Computed values

| crystal | system | theory | remark | result |
|---|---|---|---|---|
| amorphous multicomponent oxide with In, Ga and Zn cations in a mole ratio of 1:3:6 | metal with a share of the trapped electrons at an O vacancy (charge 0) | LAK on r2SCAN geometries | such values missed their lab check; a learned potential made the glass; some sites include a lasting rearrangement of the glass | absolute ⁶⁷Zn C_Q (mean of 8 sites where that metal is Zn) 19.6 MHz; minimum magnitude of the ⁶⁷Zn quadrupolar coupling constant C_Q over 8 sites where that atom is Zn 13.2 MHz; largest absolute ⁶⁷Zn NQCC (C_Q) of 8 sites with Zn in that position 28.6 MHz; 1σ scatter of absolute ⁶⁷Zn C_Q values over 8 sites occupied by Zn 5.5 MHz |
| amorphous In-Ga-Zn oxide (In:Ga:Zn = 1:3:2) | metal with a share of the trapped electrons at an O vacancy holding one H (charge -1; with two electrons trapped on metals) | r2SCAN | such values missed their lab check; a learned potential made the glass; most sites may ionize in a larger cell; some sites include a lasting rearrangement of the glass; most sites are probably less stable than at charge +1 | absolute ⁶⁷Zn C_Q (mean of 5 sites where that metal is Zn) 23.2 MHz; minimum magnitude of the ⁶⁷Zn quadrupolar coupling constant C_Q over 5 sites where that atom is Zn 11.6 MHz; largest absolute ⁶⁷Zn NQCC (C_Q) of 5 sites with Zn in that position 44.9 MHz; 1σ scatter of absolute ⁶⁷Zn C_Q values over 5 sites occupied by Zn 13.4 MHz |